Computed values

| Compound | Space group | Case | Functional | Remark | Result |
|---|---|---|---|---|---|
| full-Heusler LiRhGa₂ | - | rhodium-site iron (FeRh), 1 out of 8 | r²SCAN | - | density of electronic states g(E) within roughly 0.4 eV on either side of the Fermi level 0.363 states/eV per atom; DOS spin polarization near E_F -4.90 %; max. atomic spin moment m_s 2.385 μB |
| Sr₂ScIr₄Ge₃ | P4̄m2 | neutral scandium antisite on the iridium site (ScIr) (site 1 of 3), 30-atom host supercell | r²SCAN | - | average nearest-neighbor outward relaxation at the defect site 0.172 angstrom; largest atomic shift in the host crystal 0.176 angstrom |
| La₂AgAl₇ | P4̄m2 | neutral lanthanum interstitial (Laᵢ), 30 atoms per supercell, pure elements as reference | r2SCAN+D3(BJ)-ATM+SOC | doubtful: it includes the strain energy of another functional's geometry | E_form 3.66 eV |
| InSnBi | P3m1 | (112̄0) slab, 3.4 Å slab | r2SCAN+SOC | doubtful | density of electronic states g(E) within roughly 0.2 eV on either side of the Fermi level 0.514 states/eV per atom |